Simulation summary

indium(III) phosphide (InP) (P4/nmm, No. 129) / r²SCAN+D3(BJ) (remark: doubtful) / density of states within about 0.2 eV of the Fermi level 0.356 states/eV per atom / mean Fermi velocity 3.299 10⁵ m/s
SiSeS (I2₁2₁2₁, No. 24) / PET-OMAD-S (machine-learned potential) / bulk modulus 25 GPa
ordered Si₀.₁Ge₀.₉ (I4̄m2, No. 119), uniaxial strain ∥ [110]: -1.6% / r²SCAN+rVV10 / calculated band gap 0.44 eV
RuIrLa₄Ca₄ (I4/mmm, No. 139) / HSE06 / density of states within about 0.2 eV of the Fermi level 0.663 states/eV per atom
Hf2MoC3 (C2/m) / HISS / density of states within about 0.4 eV of the Fermi level 0.155 states/eV per atom
Ba2IrNiO6 (Fm-3m), +1% biaxial strain in the (001) plane / PBEsol (remark: without LO-TO splitting) / highest zone-center phonon 673 cm⁻¹
PdWNbZr (Immm, No. 71) / HSE06 / volume 17.2 Å³ per atom
ordered ScMg₀.₅Zn₀.₅ (P4/mmm, No. 123) / SCAN (remark: doubtful: it includes the strain energy of another functional's geometry) / formation energy -0.26 eV per atom